Computed values

We ran HSE06 hybrid DFT on NbAlSrBaO6 (No. 216) (remark: doubtful: it includes the strain energy of another functional's geometry) and found that its Sr2AlNbO6–Ba2AlNbO6 mixing energy (Fm-3m endmembers as reference) is 7.44 meV per atom.